Simulation summary

| Compound | System | Method | Remark | +2/+1 ionization level above the VBM of bixbyite In₂O₃ [eV] |
|---|---|---|---|---|
| Al occupying one In site near the interface between (001)-oriented bixbyite In₂O₃ and an amorphous Al₂O₃ overlayer | 1.1 Å into the bixbyite In2O3 from interface 1 | HSE | one site in one model; involves a charge at which the stack's own anions bond to each other; this method missed its lab check | 0.77 |